First-principles data

* reaction Ru(EtCp)(dmpd)* → Ru(EtCp)* + dmpd* on Ru(0001) precovered with 5.0 H per nm², 1.59 nm² cell, dmpd: 2,4-dimethylpentadienyl: optB88-vdW//rev-vdW-DF2 (remark: the same calculation in rev-vdW-DF2 missed its lab check on clean surfaces' barriers; the search may have missed a lower arrangement of the layer; DFT didn't follow the whole path) activation barrier from the adsorbed reactant 0.71 eV